Calculated properties

PBEsol gives monoclinic NaAuP₂ [#8] a ⟨d_NN⟩ (Na site, 3-fold coordination) of 2.878 angstrom.
r2SCAN gives monoclinic NaSnH [#11] a ⟨d_NN⟩ (Na site, 3-fold coordination) of 2.466 angstrom.
HSE06 gives monoclinic Na₂MoO₂S₂ [#15] a ⟨d_NN⟩ (Na site, 3-fold coordination) of 2.547 angstrom.